Compound & Symmetry & Case & Theory & Remark & D(E) averaged from about 0.4 eV below to about 0.4 eV above E$_{F}$ [states/eV per atom] \\
\hline
Ti$_{5}$Ni$_{3}$ & P4/mmm, No. 123 & Mn on the Ti site (14-fold site), 1 of 20 replaced & HISS & doubtful: the cell isn't fully relaxed & 0.592 \\